## Ga3P2As (space group Imm2)
PW91 results
calculated band gap: 0.98 eV

## K5SeCl3 (space group P-62m)
HSE06 results
calculated band gap: 1.59 eV